First-principles data

Task: estimate the r2SCAN+D3(BJ) result for trigonal Te.
Answer: cell length a 4.470 Å and lattice parameter c 5.934 Å
Experimentally, it has a = 4.457, c = 5.927 Å (hexagonal).

Q: What does DFT-PBE give for GeSi3 (R-3)?
A: The cell length a is 9.572 Å and the lattice parameter c is 5.836 Å.

Q: What does DFT-PBEsol give for Sr2TiSnO6 (I4/m)?
A: The cell length a is 5.585 Å and the lattice parameter c is 8.030 Å.

Q: What does DFT-PBE give for Si substituting for Al in GaAlO3 (R-3) (1 in 8)?
A: The cell length a is 4.948 Å, the lattice parameter c is 13.51 Å, the mean dopant–neighbour distance over the 6 closest atoms is 1.834 Å and the per-atom volume change ΔV/V_0 is 1.167 %.

Task: estimate the DFT-r2SCAN result for an Al-on-Sn substitution (site 1 of 2) in CdMgO6Sn2 (R3) (sublattice concentration 1/8).
Answer: cell length a 5.340 Å, lattice parameter c 14.37 Å, mean dopant–neighbour distance over the 6 closest atoms 1.953 Å and per-atom volume change ΔV/V_0 -2.051 %

Q: What does DFT-PBE give for Cd4SSeTe2 (R3m)?
A: The cell length a is 4.487 Å and the lattice parameter c is 43.98 Å.

Task: estimate the PBE+D3(BJ) result for a Br-on-Se substitution in 1T-HfSe2 (sublattice concentration 1/18).
Answer: cell length a 3.713 Å, lattice parameter c 6.118 Å, mean dopant–neighbour distance over the 3 closest atoms 2.810 Å and per-atom volume change ΔV/V_0 -0.212 %

Task: estimate the PBE+D3(BJ) result for a P-on-Se substitution (site 4 of 5) in MoS3Se5W3 (P3m1) (sublattice concentration 1/15).
Answer: cell length a 3.229 Å, lattice parameter c 24.85 Å, mean dopant–neighbour distance over the 3 closest atoms 2.405 Å and per-atom volume change ΔV/V_0 -0.939 %